Simulation summary

DFT-r2SCAN gives a-In-Ga-Sn-O (In:Ga:Sn = 1:1:1) containing an H_i defect (charge -1, as a hydroxyl whose O is bonded to Sn at 2.20 Å, In at 2.31 Å, In at 2.41 Å, with the next O 1.64 Å from H) (remark: a learned potential made the glass; this method's wavenumbers just missed their lab check) a harmonic O-H stretch wavenumber of 2845 cm-1, a O-H bond length of 1.011 Å and a Bader charge of H of 0.62 e.
DFT-r2SCAN predicts that a-In-Sn-O (In:Sn = 5:1) containing an H_i defect (charge -1, as a hydroxyl whose O is bonded to Sn at 2.09 Å, In at 2.19 Å, with the next O 1.51 Å from H) (remark: a learned potential made the glass; this method's wavenumbers just missed their lab check) has a harmonic O-H stretch wavenumber of 2719 cm-1, a O-H bond length of 1.011 Å and a Bader charge of H of 0.61 e.
DFT-r2SCAN predicts that a-In-Mg-O (In:Mg = 5:1) containing an H_i defect (charge +1, as a hydroxyl whose O is bonded to In at 2.14 Å, In at 2.20 Å, with the next O 1.63 Å from H) (remark: a learned potential made the glass; this method's wavenumbers just missed their lab check) has a harmonic O-H stretch wavenumber of 3005 cm-1, a O-H bond length of 1.000 Å and a Bader charge of H of 0.61 e.
DFT-r2SCAN predicts that a-In-La-O (In:La = 5:1) containing an H_i defect (charge -1, as a hydroxyl whose O is bonded to In at 2.19 Å, In at 2.34 Å, In at 2.53 Å, La at 3.04 Å, with the next O 1.87 Å from H) (remark: a learned potential made the glass; this method's wavenumbers just missed their lab check) has a harmonic O-H stretch wavenumber of 3465 cm-1, a O-H bond length of 0.977 Å and a Bader charge of H of 0.57 e.
DFT-r2SCAN predicts that a-In-Y-O (In:Y = 5:1) containing an H_i defect (charge +1, as a hydroxyl whose O is bonded to In at 2.20 Å, In at 2.30 Å, Y at 2.47 Å, with the next O 1.77 Å from H) (remark: a learned potential made the glass; this method's wavenumbers just missed their lab check) has a harmonic O-H stretch wavenumber of 3203 cm-1, a O-H bond length of 0.991 Å and a Bader charge of H of 0.59 e.
DFT-r2SCAN gives a-In-Si-Zn-O (In:Si:Zn = 3:1:2) containing an H_i defect (charge -1, as a hydroxyl whose O is bonded to In at 2.14 Å, In at 2.30 Å, In at 2.44 Å, with the next O 2.26 Å from H) (remark: a learned potential made the glass; this method's wavenumbers just missed their lab check) a harmonic O-H stretch wavenumber of 3642 cm-1, a O-H bond length of 0.971 Å and a Bader charge of H of 0.58 e.